Simulation summary

Si(001)-(2×1) slab with the remaining surface sites passivated by hydrogen, band of the umbrella of SiH3 bonded to Ge (one mode per cell) at the reacting site after the step SiH3CH3(g) → SiH3* + CH3* (at neighbouring atoms of two dimers in one row (bare Ge and bare Ge)), 2.4 nm² cell by PBEsol (remark: the product may have lower forms) -> harmonic wavenumber 803 cm-1
alpha-cristobalite SiO2 (101) surface carrying 4.9 × 10¹⁴ single silanols/cm², band of the O-H stretch of weakly hydrogen-bonded OH bonded to Si (the lower in wavenumber of 2 such; one mode per cell) at the reacting site before the step O-HfCl3* + N2H4 → O-HfCl2(NHNH2)* + HCl (earlier: HfCl4 binds at O-H and loses Cl as HCl), 1.6 nm² cell by rev-vdW-DF2 (remark: such values missed their lab check in r2SCAN+rVV10) -> harmonic wavenumber 3487 cm-1